Computed values

Crystal; Symmetry; experiment; Method; Remark; Result
Ba2HfBiO6; R-3, rhombohedral; -; DFT (PBEsol); -; "density 8.203 g/cm³; mean distance to the nearest neighbour 2.210 Å; lattice constant a 6.028 Å; lattice constant c 14.63 Å; mean distance from the Ba site to its 6 nearest neighbours 2.857 Å"
Ni4AgSn; C2/m, monoclinic; -; DFT (PBEsol); -; "density 9.964 g/cm³; mean distance to the nearest neighbour 2.559 Å; lattice constant a 8.370 Å; lattice constant b 3.571 Å; lattice constant c 5.421 Å; β of the conventional cell 108.4 °"
TaIr3; Pmmn; TaIr3 (Pm-3m): density = 20.6 g/cm³ (approximate); DFT (PBEsol); -; "density 21.39 g/cm³; mean distance to the nearest neighbour 2.713 Å; lattice constant a 4.417 Å; lattice constant b 5.528 Å; lattice constant c 4.816 Å; mean distance from the Ir site to its 12 nearest neighbours 2.749 Å"
CdSn3Te4; R-3m, rhombohedral; -; DFT (r2SCAN); -; "density 6.507 g/cm³; mean distance to the nearest neighbour 3.132 Å; lattice constant a 4.467 Å; lattice constant c 86.74 Å; mean distance from the Te site to its 6 nearest neighbours 3.150 Å"
Zr2HfSn2Se10; P3m1, trigonal; -; r2SCAN+rVV10; -; "density 5.931 g/cm³; mean distance to the nearest neighbour 2.696 Å; lattice constant a 3.797 Å; lattice constant c 31.12 Å; mean distance from the Hf site to its 6 nearest neighbours 2.677 Å"
Al2Ga3P4As; R3m; -; DFT (r2SCAN); -; "density 3.689 g/cm³; mean distance to the nearest neighbour 2.369 Å; lattice constant a 3.889 Å; lattice constant c 47.63 Å; mean distance from the Al site to its 4 nearest neighbours 2.386 Å"
HfFe4Cu; F-43m, cubic; -; DFT (r2SCAN); -; "density 9.633 g/cm³; mean distance to the nearest neighbour 2.551 Å; lattice constant a 6.846 Å; mean distance from the Cu site to its 16 nearest neighbours 2.871 Å"
YIn2Ga2As5; Immm, orthorhombic; -; DFT (r2SCAN); -; "density 6.305 g/cm³; mean distance to the nearest neighbour 2.720 Å; lattice constant a 3.901 Å; lattice constant b 5.689 Å; lattice constant c 19.76 Å; mean distance from the As site to its 6 nearest neighbours 2.802 Å"
Mg4Sn4Te3SSe4; P1, triclinic; -; DFT (r2SCAN); -; "density 5.126 g/cm³; mean distance to the nearest neighbour 2.738 Å; lattice constant a 7.643 Å; lattice constant b 8.146 Å; lattice constant c 8.154 Å; mean distance from the Sn site to its 6 nearest neighbours 3.155 Å"
TaMoCo5Pt; C2, monoclinic; -; DFT (PBEsol); -; "density 13.21 g/cm³; mean distance to the nearest neighbour 2.485 Å; lattice constant a 9.801 Å; lattice constant b 8.869 Å; lattice constant c 6.685 Å; β of the conventional cell 95.88 °"
MoPd5Si4; P4/mmm, tetragonal; -; DFT (PBEsol); -; "density 8.834 g/cm³; mean distance to the nearest neighbour 2.586 Å; lattice constant a 2.908 Å; lattice constant c 16.46 Å; mean distance from the Pd site to its first shell of neighbours 2.696 Å"
BaSb3; P2_1/c, monoclinic; -; DFT (r2SCAN); -; "density 5.584 g/cm³; mean distance to the nearest neighbour 3.030 Å; lattice constant a 7.150 Å; lattice constant b 8.309 Å; lattice constant c 10.37 Å; β of the conventional cell 103.9 °"
V2Cr3Ru; R-3m, rhombohedral; -; DFT (r2SCAN); -; "density 7.720 g/cm³; mean distance to the nearest neighbour 2.493 Å; lattice constant a 4.674 Å; lattice constant c 12.24 Å; mean distance from the V site to its 16 nearest neighbours 2.836 Å"
AgSbSe2 (silver antimony diselenide); R-3m, rhombohedral; density = 6.6 g/cm³ (rhombohedral); DFT (PBEsol); -; "density 7.059 g/cm³; mean distance to the nearest neighbour 2.815 Å; lattice constant a 4.070 Å; lattice constant c 19.07 Å; mean distance from the Ag site to its 6 nearest neighbours 2.792 Å"
CaZn5O6; P3m1, trigonal; -; DFT (r2SCAN); -; "density 5.031 g/cm³; mean distance to the nearest neighbour 1.989 Å; lattice constant a 3.317 Å; lattice constant c 16.04 Å; mean distance from the Ca site to its 4 nearest neighbours 2.169 Å"
Co2PtTiSi2; P-4m2; -; DFT (r2SCAN); -; "density 8.092 g/cm³; mean distance to the nearest neighbour 2.384 Å; lattice constant a 3.909 Å; lattice constant c 5.600 Å; mean distance from the Ti site to its 4 nearest neighbours 2.472 Å"
RbMg4P3; R-3m, rhombohedral; -; DFT (r2SCAN); -; "density 2.385 g/cm³; mean distance to the nearest neighbour 2.639 Å; lattice constant a 4.282 Å; lattice constant c 36.26 Å; mean distance from the Mg site to its first shell of neighbours 2.585 Å"
HgGaAlSe3Te; P1, triclinic; -; DFT (PBEsol); -; "density 5.811 g/cm³; mean distance to the nearest neighbour 2.483 Å; lattice constant a 5.805 Å; lattice constant b 5.868 Å; lattice constant c 6.825 Å; mean distance from the Hg site to its 4 nearest neighbours 2.699 Å"
MgScRhPt; P4_2/mmc, tetragonal; -; DFT (r2SCAN); -; "density 9.527 g/cm³; mean distance to the nearest neighbour 2.756 Å"
Zr6PtSn; Pm-3; -; DFT (r2SCAN); -; "density 8.465 g/cm³; mean distance to the nearest neighbour 2.779 Å; lattice constant a 5.528 Å; mean distance from the Pt site to its 12 nearest neighbours 3.070 Å"
LaIr2In9; P6/mmm, hexagonal; -; DFT (r2SCAN); -; "density 8.990 g/cm³; mean distance to the nearest neighbour 2.840 Å; lattice constant a 8.941 Å; lattice constant c 4.154 Å; mean distance from the La site to its 20 nearest neighbours 4.012 Å"
PuGa; R-3m, rhombohedral; -; DFT (PBEsol); not the ground state; "density 14.05 g/cm³; mean distance to the nearest neighbour 2.857 Å; lattice constant a 2.857 Å; lattice constant c 15.74 Å; shortest distance from Ga to another atom 2.857 Å"
TaV2Mo3; I4/mmm; -; DFT (r2SCAN); -; "density 10.45 g/cm³; mean distance to the nearest neighbour 2.689 Å; lattice constant a 4.408 Å; lattice constant c 18.67 Å; mean distance from the V site to its 8 nearest neighbours 2.691 Å"
Pb4CGe3; P3m1, trigonal; -; DFT (r2SCAN); -; "density 7.954 g/cm³; mean distance to the nearest neighbour 2.504 Å; lattice constant a 3.837 Å; lattice constant c 17.33 Å; mean distance from the Pb site to its first shell of neighbours 2.883 Å"